At the HSE06 level, K5HBr4 (#166) shows an E_form of -1.6 eV per atom. According to PBEsol+D3, MgAg2GeSe4 (I-42m) (remark: doubtful: it includes the strain energy of another functional's geometry) has an E_form of -0.4 eV per atom. At the SCAN level, YS2 (P42/mnm) (remark: doubtful: it includes the strain energy of another functional's geometry) shows an E_form of -1.6 eV per atom. According to WC, Ge4SSe2Te (#10) (remark: doubtful: it includes the strain energy of another functional's geometry) has an E_form of -0.2 eV per atom. At the MACE-MPA-0 (machine-learned potential) level, Pt4CoRuCu8 (#10) shows an E_form of 0.0 eV per atom. At the PET-OMat-S (machine-learned potential) level, Na2Cd2PSb (#160) shows an E_form of -0.3 eV per atom. At the r2SCAN+SOC level, In4AlN3As2 (Cm) (remark: doubtful: it includes the strain energy of another functional's geometry) shows an E_form of -0.2 eV per atom. At the SevenNet-l3i5+D3(BJ) (machine-learned potential) level, Ba2BiSbO6 (#8) shows an E_form of -2.1 eV per atom. According to PBEsol, BAl6N6Sb (#160) has an E_form of -1.0 eV per atom. At the r2SCAN level, NbMoSi2C4 (#156) (P3m1 order with 20% unlike pairs) shows an E_form of 0.0 eV per atom. According to RPA@r2SCAN, AuCu6In (P-6m2) has an E_form of 0.0 eV per atom. At the PET-OMat-S (machine-learned potential) level, Ru6Cd5P (#71) shows an E_form of 0.3 eV per atom.